{"compound": "Rb2SnTeO6", "space_group": "P-31c", "method": "DFT-r2SCAN", "magnetization M [μ_B/atom]": 0.00}
{"compound": "CdMo6S8", "space_group": "P-1", "method": "DFT-r2SCAN", "magnetization M [μ_B/atom]": 0.00}
{"compound": "KW2N3", "space_group": "R3m", "method": "DFT-r2SCAN", "magnetization M [μ_B/atom]": 0.00}
{"compound": "Ac2MgSb4", "space_group": "P-4m2", "method": "r2SCAN+rVV10", "magnetization M [μ_B/atom]": 0.00}
{"compound": "Ca2OsH6", "space_group": "Fm-3m", "method": "DFT-PBE", "magnetization M [μ_B/atom]": 0.00}
{"compound": "MgRuGe", "space_group": "P4/nmm", "method": "DFT-PBE", "magnetization M [μ_B/atom]": 0.00}
{"compound": "CaCo2MnO6", "space_group": "Cmcm", "method": "r2SCAN+U", "remark": "the magnetic order is undecided", "magnetization M [μ_B/atom]": 0.30}
{"compound": "GdMg8Ru", "space_group": "P4/mmm", "method": "DFT-PBE", "magnetization M [μ_B/atom]": 0.71}
{"compound": "Ca2ReTcO6", "space_group": "P2_1/c", "method": "DFT-r2SCAN", "magnetization M [μ_B/atom]": 0.00}
{"compound": "Li5BiO5", "space_group": "C2/m", "method": "DFT-r2SCAN", "magnetization M [μ_B/atom]": 0.00}
{"compound": "Gd6OsBi2", "space_group": "P-62m", "method": "r2SCAN+rVV10", "remark": "the magnetic order is undecided", "magnetization M [μ_B/atom]": 5.24}
{"compound": "Cs3Mo2Br3Cl6", "space_group": "R3m", "method": "r2SCAN+U+rVV10", "magnetization M [μ_B/atom]": 0.00}
{"compound": "TiTeI", "space_group": "R3m", "method": "r2SCAN+rVV10", "remark": "the magnetic order is undecided", "magnetization M [μ_B/atom]": 0.00}
{"compound": "Pd5Ag2ZnSn2", "space_group": "I4/m", "method": "DFT-r2SCAN", "magnetization M [μ_B/atom]": 0.00}
{"compound": "KNaCaSn", "space_group": "P-3m1", "method": "DFT-r2SCAN", "magnetization M [μ_B/atom]": 0.00}
{"compound": "NiMnO(PO4)", "space_group": "C2/c", "method": "r2SCAN+U", "remark": "the magnetic order is undecided", "magnetization M [μ_B/atom]": 0.25}
{"compound": "Cs4Ni2Ti2O9", "space_group": "C2", "method": "r2SCAN+U", "magnetization M [μ_B/atom]": 0.00}
{"compound": "CeCo3P2", "space_group": "P6/mmm", "method": "DFT-r2SCAN", "remark": "the magnetic order is undecided", "magnetization M [μ_B/atom]": 0.12}
{"compound": "Pd5SnP", "space_group": "P4/mmm", "method": "DFT-r2SCAN", "magnetization M [μ_B/atom]": 0.00}
{"compound": "TaTe2Cl6", "space_group": "C2/m", "method": "r2SCAN+rVV10", "magnetization M [μ_B/atom]": 0.00}
{"compound": "Li5Fe3Si2O10", "space_group": "P-1", "method": "r2SCAN+U", "magnetization M [μ_B/atom]": 0.00}
{"compound": "Li3TaS4", "space_group": "P-43m", "method": "DFT-r2SCAN", "magnetization M [μ_B/atom]": 0.00}
{"compound": "AgPdCrF6", "space_group": "Cm", "method": "r2SCAN+U", "magnetization M [μ_B/atom]": 0.00}
{"compound": "CrThS3", "space_group": "Pnma", "method": "r2SCAN+rVV10", "magnetization M [μ_B/atom]": 0.00}
{"compound": "Ni2FeSe4", "space_group": "I-42m", "method": "DFT-r2SCAN", "remark": "the magnetic order is undecided", "magnetization M [μ_B/atom]": 0.00}
{"compound": "ScTiRh2", "space_group": "Fm-3m", "method": "DFT-r2SCAN", "magnetization M [μ_B/atom]": 0.00}
{"compound": "CsCuF4", "space_group": "P4/mmm", "method": "DFT-PBE", "magnetization M [μ_B/atom]": 0.00}
{"compound": "MnVReO7", "space_group": "R3", "method": "DFT-r2SCAN", "magnetization M [μ_B/atom]": 0.00}
{"compound": "Cs2WBr6", "space_group": "P4/mmm", "method": "r2SCAN+rVV10", "magnetization M [μ_B/atom]": 0.00}
{"compound": "ZrIBr", "space_group": "Pnma", "method": "r2SCAN+rVV10", "magnetization M [μ_B/atom]": 0.00}
{"compound": "MnRhBi2", "space_group": "P-3m1", "method": "r2SCAN+rVV10", "remark": "the magnetic order is undecided", "magnetization M [μ_B/atom]": 0.00}
{"compound": "HgAu2SeS", "space_group": "Cm", "method": "r2SCAN+rVV10", "magnetization M [μ_B/atom]": 0.00}